Calculated properties

Task: estimate the HSE06 on r2SCAN geometries result for an In atom (bonded to 4 O; 3.99 Å from the defect) at interstitial H (charge +1; as a hydroxyl; nearest metals Ga at 2.5 Å, In at 2.7 Å, Zn at 2.8 Å, Ga at 3.1 Å and In at 3.1 Å) in amorphous multicomponent oxide with In, Ga and Zn cations in a mole ratio of 3:2:1 (remark: such values missed their lab check, which had only other elements; a learned potential made the glass; includes a lasting rearrangement of the glass).
Answer: ¹¹⁵In quadrupolar coupling constant C_Q -148 MHz

Task: estimate the r²SCAN result for an In atom (bonded to 7 O at 2.10 to 2.43 Å) in amorphous In-Ga mixed oxide with a molar In-to-Ga ratio of 2:1 (defect-free, quenched sample 4) (remark: such values missed their lab check, which had only other elements; a learned potential made the glass; the sign means little, as η is near 1).
Answer: ¹¹⁵In quadrupolar coupling constant C_Q -223 MHz and asymmetry η_Q of the quadrupole coupling tensor 0.98

Q: What does LAK on r2SCAN geometries give for an In atom (bonded to 5 O; to 6 O without the defect; 3.87 Å from the defect) at interstitial H (charge -1; as H on metal; nearest metals In at 1.8 Å, In at 2.0 Å, Ga at 2.9 Å, In at 3.1 Å and In at 3.3 Å) in amorphous In-Ga mixed oxide with a molar In-to-Ga ratio of 3:1 (remark: such values missed their lab check, which had only other elements; a learned potential made the glass; usually not the lowest form at this charge)?
A: The ¹¹⁵In quadrupolar coupling constant C_Q is -239 MHz.

Q: What does HSE06 on r2SCAN geometries give for an In atom (bonded to 6 O at 2.09 to 2.23 Å) in am-In2O3 (defect-free, quenched sample 5) (remark: such values missed their lab check, which had only other elements; a learned potential made the glass)?
A: The ¹¹⁵In quadrupolar coupling constant C_Q is -148 MHz.

Q: What does HSE06 on r2SCAN geometries give for an In atom (bonded to 6 O; 3.78 Å from the defect) at an O vacancy (charge +2; the missing O was bonded to 3 In; nearest metals In at 2.1 Å, In at 2.1 Å, In at 2.7 Å, Zn at 3.0 Å and In at 3.8 Å) in amorphous In-Zn mixed oxide with a molar In-to-Zn ratio of 5:1 (remark: such values missed their lab check, which had only other elements; a learned potential made the glass)?
A: The ¹¹⁵In quadrupolar coupling constant C_Q is 155 MHz.